Within DFT (r2SCAN), a neutral O vacancy in Pb3ZrTi2O9 [Pmm2] (O-rich) is found to have a defect formation energy of 5.0 eV.
Within r2SCAN+rVV10, the CaZrNi₂As₂(0001) surface [P3̄m1] (spin polarization neglected) is found to have a work function of 2.3 eV.
Within DFT (r2SCAN), the CaPdAs(101) surface [Pnma] is found to have a surface energy of 0.8 J/m².
Within DFT (r2SCAN), H-phase Ti₂AlC is found to have an elongation of the equilibrium shape of 1.09, a flatness of the equilibrium shape of 1, a share of the equilibrium shape on its main form of face of 40 %, a mean surface energy of the equilibrium shape of 2.20 J/m², a formation energy of a 5 nm particle of -0.546 eV per atom and a sphericity of the equilibrium shape of 0.93.
Fe₂NiGa [F4̄3m] was studied in DFT (r2SCAN), where its energy of formation equals -0.2 eV per atom.
Within r2SCAN+rVV10, Tl₄ZrS₄ [P1̄] is found to have a bulk modulus of 28 GPa.
orthorhombic yttrium fluoride was studied in DFT (r2SCAN), where its net moment equals 0.0 μB per atom.
Within HSE06 with spin-orbit coupling where it matters, over all directions, AlSbO₄ (aluminum antimonate) [Cmmm] is found to have a mean electron mass of 0.32 electron masses.